crystal, space group, method, remark, result, measured
CuCo(PO₄)₂, P2₁/m, r2SCAN+U and HSE06, -, high-frequency dielectric constant 4.53; ionic permittivity 4.55; index of refraction 2.13; optical anisotropy Δn 0.671; reflectivity below the band gap 0.130; electronic part of the polarisability (αel) 18.4 Å³ per formula unit, -
Ba₄Ir₃TaO₁₂, R3̄m, DFT-HSE06, -, high-frequency dielectric constant 6.01; index of refraction 2.45; optical anisotropy Δn 0.756; reflectivity below the band gap 0.177; electronic part of the polarisability (αel) 41.3 Å³ per formula unit, -
Ag2TiF6, P42/mnm, DFT-HSE06, -, high-frequency dielectric constant 2.54; index of refraction 1.60; optical anisotropy Δn 0.017; reflectivity below the band gap 0.053; electronic part of the polarisability (αel) 11.3 Å³ per formula unit, -
Ba₂Mg₁₂Ge₇, P3̄, DFT-r2SCAN, has imaginary modes, high-frequency dielectric constant 20.4; index of refraction 4.52; optical anisotropy Δn 0.222; reflectivity below the band gap 0.406; electronic part of the polarisability (αel) 97.9 Å³ per formula unit; highest longitudinal-optic (LO) polar mode frequency 311 cm⁻¹, -
AgCuAl₂Te₄, I4̄2m, r2SCAN and r2SCAN+rVV10, -, high-frequency dielectric constant 8.17; ionic permittivity 1.71; index of refraction 2.86; optical anisotropy Δn 0.069; reflectivity below the band gap 0.232; electronic part of the polarisability (αel) 38.4 Å³ per formula unit, -
apatite-type Sr₅(PO₄)₃Br, -, DFT-r2SCAN, -, high-frequency dielectric constant 2.88; ionic permittivity 6.94; index of refraction 1.70; optical anisotropy Δn 0.009; reflectivity below the band gap 0.067; electronic part of the polarisability (αel) 28.7 Å³ per formula unit, -
Ba₃ZrTi₂O₉, P3̄m1, DFT-HSE06, -, high-frequency dielectric constant 4.96; index of refraction 2.23; optical anisotropy Δn 0.003; reflectivity below the band gap 0.145; electronic part of the polarisability (αel) 27.3 Å³ per formula unit, -
GaSbTe₃, P2₁/m, r2SCAN and r2SCAN+rVV10, -, high-frequency dielectric constant 16.4; ionic permittivity 28.4; index of refraction 4.05; optical anisotropy Δn 0.848; reflectivity below the band gap 0.365; electronic part of the polarisability (αel) 33.2 Å³ per formula unit, -
CaZnOS, P6₃mc, DFT-r2SCAN, -, high-frequency dielectric constant 4.44; ionic permittivity 5.85; index of refraction 2.11; optical anisotropy Δn 0.146; reflectivity below the band gap 0.127; electronic part of the polarisability (αel) 8.80 Å³ per formula unit, -
strontium fluorapatite (Sr₅(PO₄)₃F), -, DFT-HSE06, -, high-frequency dielectric constant 2.62; index of refraction 1.62; optical anisotropy Δn 0.005; reflectivity below the band gap 0.056; electronic part of the polarisability (αel) 25.0 Å³ per formula unit, "refractive index 1.63 (hexagonal, single crystal, average index)"
FeO, C2/c, DFT-HSE06, -, high-frequency dielectric constant 4.90; index of refraction 2.21; optical anisotropy Δn 0.060; reflectivity below the band gap 0.143; electronic part of the polarisability (αel) 2.78 Å³ per formula unit, "FeO (Fm-3m): electronic permittivity 11.13 (298 K, IR reflectivity); FeO (cubic, Fm-3m): refractive index 2.32 (at 589 nm, 298 K)"
Na₃FeF₆, P2₁/c, r2SCAN+U and HSE06, -, high-frequency dielectric constant 2.01; ionic permittivity 6.80; index of refraction 1.42; optical anisotropy Δn 0.006; reflectivity below the band gap 0.030; electronic part of the polarisability (αel) 7.41 Å³ per formula unit, -
Bi₃O₂Se₃, I4/mmm, r2SCAN and r2SCAN+rVV10, has imaginary modes, high-frequency dielectric constant 14.5; ionic permittivity 102; index of refraction 3.81; optical anisotropy Δn 0.999; reflectivity below the band gap 0.341; electronic part of the polarisability (αel) 35.3 Å³ per formula unit, -
TlBSe3, Cc, DFT-r2SCAN, -, high-frequency dielectric constant 7.19; ionic permittivity 13.8; index of refraction 2.68; optical anisotropy Δn 0.329; reflectivity below the band gap 0.209; electronic part of the polarisability (αel) 20.2 Å³ per formula unit, -
RbSn2Cl5, I4/mcm, r2SCAN and r2SCAN+rVV10, has imaginary modes, high-frequency dielectric constant 3.92; index of refraction 1.98; optical anisotropy Δn 0.257; reflectivity below the band gap 0.108; electronic part of the polarisability (αel) 26.4 Å³ per formula unit; highest longitudinal-optic (LO) polar mode frequency 264 cm⁻¹, -
Rb3Ti2Cl9, Cmc21, r2SCAN+U+rVV10 and HSE06, has imaginary modes, high-frequency dielectric constant 2.97; ionic permittivity 4.37; index of refraction 1.72; optical anisotropy Δn 0.067; reflectivity below the band gap 0.070; electronic part of the polarisability (αel) 35.6 Å³ per formula unit, -